[rev-vdW-DF2] loss of one Cl atom from adsorbed SiCl3OCH(CH3)2 to the Si/Ti-terminated Ti5Si3(0001) surface, leaving SiCl2OCH(CH3)2* and Cl* (remark: the program warned about an electronic state; an earlier saddle may be higher; further bonds break past the saddle): Si-Cl distance in the transition state (breaking bond) = 2.99 Å, magnitude of the transition state's imaginary frequency (rigid slab) = 105 cm-1, net Bader charge on the adsorbate in the transition state = -1.39 e, zero-point correction to the forward barrier = -0.01 eV
[r²SCAN] amorphous phase of In-Ga-Zn-O with 1:3:2 cation stoichiometry, Ga atom (bonded to 4 O; 3.86 Å from the defect) at interstitial H (charge -1; as H on metal; nearest metals Zn at 1.7 Å, Zn at 1.7 Å, Ga at 2.6 Å, Ga at 3.0 Å and Zn at 3.6 Å) (remark: not checked against measurements; a learned potential made the glass; usually not the lowest form at this charge; without the cell's charged background, about 0.2 eV higher per unit of positive charge; with the core hole its sign may differ): initial-state Ga 1s binding-energy shift (relative to its element's mean in the defect-free film) = 0.18 eV, initial-state Ga 1s binding-energy shift (relative to the same atom without the defect) = -0.03 eV
[LDA on r²SCAN+rVV10 geometries] orthorhombic (Pca2_1) HfO2(111) ferroelectric capacitor with Ru(0001) electrodes at zero bias, 6 cation planes thick, hcp Ru strained to fit the film, abrupt single-domain model, polarization counted from cubic fluorite, polarized from bottom to top, with one O vacancy just under cation plane 6 from the bottom (by its place in the cubic fluorite), on a site that is threefold in the bulk, one per 45 Å², neutral cell (remark: not checked against measurements): vacancy formation energy (relative to O2 at 0 K, uncorrected) = 5.20 eV
[GGA-PBEsol] clean Cu(111), band of the skeletal bend at CH bonded to two C (mixed with the bend of CH bonded to two C and Cu; C-C stretch of CH bonded to two C; the 2nd highest in wavenumber of 5 such; one mode per cell) at the reacting site after the step aniline → NHPh* + H* (aniline dissociates at a bond to H), 0.9 nm² cell (remark: not checked against measurements; the product may have lower forms): infrared intensity (per cell, field normal to the surface) = 0.2 km/mol
[r²SCAN] reduced-density amorphous InGaZnO4 (ρ = 5.53 g cm⁻³), O atom (bonded to 1 Ga and 2 Zn; 2.76 Å from the defect) at two interstitial H from a split H2 (charge 0; as one H on metal and a hydroxyl; the metals nearest to either H are Zn at 1.7 Å, Zn at 1.7 Å, Zn at 2.3 Å, Ga at 2.4 Å and Ga at 2.6 Å) (remark: such values missed their lab check; a learned potential made the glass): quadrupole coupling C_Q of ¹⁷O = 4.75 MHz, field-gradient asymmetry η = 0.10
[HSE] GaN, Mn_Ga-Li_i pair, charge 0, spin 5/2, about Cs symmetry, nucleus: Ga with 4 N at 1.92 to 1.96 Å, 3.18 Å from the atom with the most spin, mean of 2 alike: quadrupole coupling eQVzz/h of ⁶⁹Ga = -9.93 MHz, field-gradient asymmetry η = 0.43, net spin on the atom (in its Voronoi cell) = 0.009 electrons, net s spin on the atom (in its PAW sphere) = 0.002 electrons, net p spin on the atom (in its PAW sphere) = 0.002 electrons, net d spin on the atom (in its PAW sphere) = 0.003 electrons
[r²SCAN] β-Ga2O3, Ti_Ga-v_O pair, on the Ga site with 6 O neighbours at a mean 2.00 Å and the O site with 4 Ga neighbours at a mean 2.01 Å, net spin 1 μB at charge +2 and 0 μB at charge +1, in a metastable form at charge +1 (remark: one charge is never the lowest (negative U); it has rearranged away from the named sites; the pair isn't bound at some charges; such values missed their lab check): relaxation energy (charge +2, from the geometry of charge +1) = 0.68 eV
[HSE06 ΔSCF on r²SCAN+rVV10 geometries] hydroxylated monoclinic ZrO2(-111), with 4.5 bridging OH per nm², F atom (bonded to C, and to Zr of the surface) of intact adsorbed octafluorocyclobutane, coverage 0.75 per nm² (remark: its lab check passed, but had no case like this): core-level F 1s binding energy (from the vacuum level of the adsorbate-free surface, calibrated to one measured line) = 694.00 eV